DFT results

Within rev-vdW-DF2, the reaction RhCp(CO)2* → RhCp(CO)* + CO* on Si-terminated MnP-type RhSi(011) (axes b < a < c) (remark: the barrier may be too low, as DFT didn't follow the whole path) is found to have a Rh–C distance in the transition state, breaking bond of 2.80 Å, a magnitude of the imaginary vibrational wavenumber at the saddle point, slab kept rigid of 82 1/cm, a net adsorbate charge at the transition state from Bader analysis of -1.09 e and a change in forward activation energy on including zero-point energy of -0.05 eV.
Within rev-vdW-DF2, Rh(CH₂CHCHCH₂)(a) → Rh(a) + CH₂CHCHCH₂(a) on the (211) face of rhodium (remark: the saddle is mainly another motion than the bond's breaking) is found to have a Rh–C distance in the transition state, breaking bond of 2.13 Å, a magnitude of the imaginary vibrational wavenumber at the saddle point, slab kept rigid of 85 1/cm, a net adsorbate charge at the transition state from Bader analysis of -0.10 e and a change in forward activation energy on including zero-point energy of -0.01 eV.
Within rev-vdW-DF2, Rh(CH₂CHCH₂)(CO)₂* → Rh(CO)₂* + CH₂CHCH₂* on Al/Rh-terminated RhAl(110) is found to have a Rh–C distance in the transition state, breaking bond of 2.81 Å, a magnitude of the imaginary vibrational wavenumber at the saddle point, slab kept rigid of 48 1/cm, a net adsorbate charge at the transition state from Bader analysis of -1.56 e and a change in forward activation energy on including zero-point energy of -0.11 eV.